Simulation summary

| compound | symmetry | case | functional | remark | result |
|---|---|---|---|---|---|
| product complex of the gas-phase protolysis Pt(CH3)3Cp + N2H4 → Pt(NH2NH)(CH3)3 + CpH | - | S = 0 | r²SCAN-D4//ωB97X-D3(BJ) | not checked against measurements | ΔH(298 K) relative to separated reactants 47.7 kJ/mol |
| SiIOC(CH3)(CHC(CH3)(O)) adsorbed on Sc/Si-terminated ScSi(010) (axes c < a < b) | - | - | rev-vdW-DF2 | some starts fell apart, so it may be short-lived | shortest C-Sc distance (adsorbate C, surface Sc) 2.43 Å; shortest O-Sc distance (adsorbate O, surface Sc) 2.01 Å; nearest-neighbour distance from adsorbate Si to surface Si 2.47 Å; shortest Si-Sc distance (adsorbate Si, surface Sc) 2.60 Å; shortest I-Sc distance (adsorbate I, surface Sc) 2.92 Å; longest C-C bond length in the adsorbate 1.52 Å |
| cleavage of the Al–O bond by aqueous HF2⁻ in the AlF2(H2O)-OAl(OH)2(H2O) cluster model of Al2O3 | - | plus 3 explicit H2O, etchant conc. 1 M, route beginning with attachment of the incoming group to the metal | ωB97M-V/C-PCM//B3LYP-D4 | this method missed its lab check; includes the metal's uptake of water; the metal may hold too few waters; forms with a further bridge, which can be much lower, were left out | G_rel of the reactant complex (RC) at 25 °C, with the infinitely separated reactants set to zero -57.2 kJ/mol; ΔG_TS1 vs. isolated reactants (Al–F bond making plus 2 H transfers, T = 25 °C) -22.1 kJ/mol; relative Gibbs energy ΔG of INT2 (bond uncleaved, incoming non-water group bound to the metal, 25 °C, separated reactants as zero) -89.0 kJ/mol |
| gallium zinc oxide (amorphous, 1 Ga per 2 Zn) | - | Zn atom (neighbours O at 1.89, 1.90 and 1.99 Å; nearest metal Ga at 3.02 Å; 4.55 Å from the defect) at an O vacancy with one H 2.1 Å away (charge 0; as H on metal; the missing O was bonded to 1 Ga and 3 Zn; the metals nearest to the vacant site are Ga at 1.7 Å, Zn at 2.1 Å, Zn at 2.4 Å, Zn at 2.4 Å and Zn at 3.3 Å) | LAK on r²SCAN geometries | not checked against measurements; a learned potential made the glass; it may ionize in a larger cell; the isotropic part lacks core polarization; this form is never the stable one in HSE06 | isotropic part of the ⁶⁷Zn hyperfine interaction 28.5 MHz; ⁶⁷Zn hyperfine coupling Axx (smallest-magnitude principal value) 27.8 MHz; ⁶⁷Zn hyperfine principal value (intermediate in magnitude) 28.2 MHz; ⁶⁷Zn HFC tensor principal value of greatest magnitude 29.4 MHz |
| hydrolytic Si–N scission mediated by aqueous H3PO4 in a Si(NHSiH3)2(NH2)-NHSiH3 cluster representing silicon nitride | - | 3 additional explicit water molecules, 1 M etchant, associative mechanism | LC-ωPBE-D3(BJ)/SMD//B3LYP-D4 | this method missed its lab check; another of the molecules may react from a side branch more easily; ωB97M-V's Si-N barriers are far below those from measured etch rates | maximum Gibbs energy rise from the reactants or any minimum to a later transition state at 25 °C 35.1 kJ/mol; common logarithm of the transition-state theory (TST) rate per bond per second in 1 molar etchant at 25 °C 6.6 |
| CH3CHI adsorbed on Ir(111) precovered with 3.1 acac per nm² | - | 1.61 nm² cell, acac: acetylacetonate | r²SCAN+rVV10//rev-vdW-DF2 | the same calculation in rev-vdW-DF2 missed its lab check on clean surfaces; the layer rearranges into a higher form than its reference, and a lower one may exist; the layer has a lower arrangement that the search missed; the search may have missed a lower arrangement of the layer | formation energy referenced to gas-phase CH4, HI and H2 1.83 eV |
| interstitial oxygen close to the interface of SiO2 with the (1-100) face of 4H-SiC | - | 0.0 Å into the 4H-SiC from interface 2, bonded to 2 Si at charge +1, bonded to 2 Si at charge -2 | HISS | one site in one model; its rebonding leaves an atom further out short of a bond; the defect moves or rebonds away from this site; its depth differs with its charge; the same calculation in HSE06 missed its lab check | effective electron correlation energy, U_eff, of the defect in charge state 0 3.97 eV; effective electron correlation energy, U_eff, of the defect in charge state -1 -1.64 eV |
| reactant complex (RC) for HfCl4 + (CH3)2NNH2 → Hf(CH3N(CH3)NH)Cl3 + HCl (protolysis, gas phase) | - | S = 0 | ωB97M-V//ωB97X-D3(BJ) | not checked against measurements | ΔH(298 K) relative to separated reactants -110.6 kJ/mol |
| OCFO* → CFO* + O* on Cu(111) | - | - | r²SCAN+rVV10//rev-vdW-DF2 | the same calculation in rev-vdW-DF2 missed its lab check | forward activation barrier from the adsorbed reactant 1.92 eV |
| cubic BAs | F-43m | Fe on B's site, net spin 5 μB at charge 0 and 4 μB at charge -1 | HISS | the spin is unsure; this method missed its lab check | acceptor ionization energy (0/1−) 0.53 eV; (0/1−) charge transition level below the CBM 1.62 eV |
| free-standing (001) slab of polar orthorhombic (Pca21) HfO2 with 6 cation layers | - | polar direction [001], 1×2 periodicity, 2 each of OH⁻/H⁺ adsorbed on the positive/negative surface, 1 Hf-site Mg and 1 V_O, all per 52 Å² cell, dopants in the film's center | PBEsol on r²SCAN+rVV10 geometries | not checked against measurements; the doped film is only metastable; includes a lasting rearrangement of the host; includes a rearrangement of a face | Mg solution energy with rocksalt MgO as source and monoclinic HfO2 as sink 0.330 eV per Mg |
| H_i in amorphous In2O3 | - | realization no. 3 of the 180-atom cell | DD-PBE0 + transition-state theory with r²SCAN prefactors | a learned potential made the glass; the activation energy is too high, to judge by measurements | log10(D [cm²/s]) (q = +1, T = 100 °C) -18.2 |
| interfacial Cu in the Ir(111)/Al2O3(0001) coincidence interface (alpha polymorph of Al2O3, Al-terminated) | - | areal solute density 1/0.77 nm⁻², commensurate 3:1 surface cells, θ = 30°, ε(Al2O3) = -1.1%, -1.1% | DFT (PBEsol) | not checked against measurements; an idealized interface, with no sites tried inside the Al2O3; the cell's two interfaces act on each other across the thin layer | minimum segregation energy over all sites, relative to a substitutional site in bulk Ir (negative if bound) -0.37 eV |
| H-covered Ge(111) with one adatom bound to each topmost Ge | - | etch step (*Ge)GeH3 + H2O(g) → *GeH + GeH3(OH)(g) (H2O breaking the last Ge-Ge back bond), simulation box with 1.25 nm² in-plane area | RPBE//r²SCAN+rVV10 | r2SCAN+rVV10 missed its lab check on barriers | activation energy from the adsorbed state 1.50 eV; ETS (relative to separated reactants) 1.65 eV; backward activation energy Ea,b (adsorbed products as reference) 1.16 eV; overall reaction barrier, taken as the greatest climb from any state to a later one on the energy profile including desorption 1.65 eV |
| NbSi2 | P6_222 | C40 structure, uniaxial tension along [2-1-10], all other stress components relaxed | DFT (r2SCAN) | - | true stress σ at a tensile strain of 15% 28.4 GPa; true stress σ at a tensile strain of 17.5% 29.0 GPa; true stress σ at a tensile strain of 20% 28.9 GPa; true stress σ at a tensile strain of 22.5% 27.9 GPa |
| ordered Hf0.5Zr0.5O2 | P2_1 | Ce(Hf) center, ordered alloy, under the most favorable growth conditions for the defect, Δμ_Ce = -8.97 eV and Δμ_Hf = -9.21 eV relative to the elemental phases | r²SCAN with HSE06 band edges | not checked against measurements | E_f(q = 0, EF = E_VBM) 0.65 eV; E_f(q = -1, EF = E_VBM) 4.35 eV; E_f(q = -3, EF = E_VBM) 15.06 eV; formation energy with the Fermi level at midgap 0.65 eV |
| atomic Cl on Si-terminated IrSi(011) (b < a < c setting) with 10.2 P per nm² preadsorbed | - | slab area 1.57 × 10⁻¹⁴ cm² per cell | RPBE//rev-vdW-DF2 | the same calculation in rev-vdW-DF2 missed its lab check on clean surfaces; the surface itself rearranges; the layer rearranges into a higher form than its reference, and a lower one may exist; an adsorbed state may be short-lived | Ead (negative = bound) -2.18 eV; E_ads − E_ads(clean surface), positive if weaker 1.11 eV |
| monoclinic HfO2 | P2_1/c | nearest-neighbor Ba(Hf)–V(O) pair, charge -3, spin 1/2, on the O site with 3 Hf at a mean 2.08 Å, about C1 symmetry, nucleus: O with 3 Hf at 2.06 to 2.11 Å, 3.69 Å from the atom with the most spin | hybrid DFT (HSE06) | - | local p-channel spin population (PAW-sphere projection) 0.018 electrons |
| α-cristobalite SiO2(101) with 4.9 single silanols per nm² | - | band of the O-H stretch of OH bonded to Si (one mode per cell) at the reacting site after the step O-H* + Hf(OiPr)4 → O-Hf(OiPr)3* + iPrOH, 1.6 nm² cell | rev-vdW-DF2 | the product may have lower forms | ⟨d⟩ of the stretching bonds 0.973 Å |
| gaseous SiI(OMe) | - | name: iodo(methoxo)silicon | binary-encounter-Bethe (BEB) theory on G0W0 levels//ωB97X-D3(BJ) | this method missed its lab check | maximum total electron ionization cross section σ_max 13.7 Å² |
| adsorbate-free anatase TiO2(101) | - | reaction Ti* + SnCl4(g) → [1 Sn in Ti's place]* + TiCl4(g) at a top Ti atom (originally bonded to 5 O), periodic surface cell, 1.55 nm² in area | r²SCAN+rVV10 | not checked against measurements | reaction energy of the conversion 1.57 eV |
| 4H-SiC | - | nearest-neighbor Mg(Si)–O(C) pair, 4H polytype, charge +1, spin 1/2, on the hexagonal site of C and the quasi-cubic site of Si, about C1 symmetry, nucleus: C with 4 Si at 1.88 to 1.90 Å, 2.89 Å from the atom with the most spin, the lower in isotropic coupling's size of 2 such | r²SCAN on HSE06 geometries | - | ∫(ρ↑ − ρ↓) dV over the atom's Voronoi cell 0.059 electrons |
| PtAl2 | Fm-3m | CaF2 structure, [100] tensile test at a constant negative hydrostatic pressure of magnitude 2 GPa, other stresses relaxed, stress and strain zeroed at that pressure | DFT (PBEsol) | past the first instability in r2SCAN | true stress σ at a tensile strain of 10% 7.69 GPa; true stress σ at a tensile strain of 12.5% 9.34 GPa; true stress σ at a tensile strain of 15% 11.3 GPa; true stress σ at a tensile strain of 17.5% 13.3 GPa; true stress σ at a tensile strain of 20% 15.3 GPa; true stress σ at a tensile strain of 22.5% 17.6 GPa |
| Ga segregant at the Ti-terminated Mo(110)/TiN(111) coincidence interface | - | areal solute density 1/0.98 nm⁻², commensurate 14:13 surface cells, θ = 0.8°, ε(TiN) = 0.2%, -2.7% | RPBE | not checked against measurements; an idealized interface, with no sites tried inside the TiN | minimum segregation energy over all sites, relative to a substitutional site in bulk Mo (negative if bound) -0.39 eV |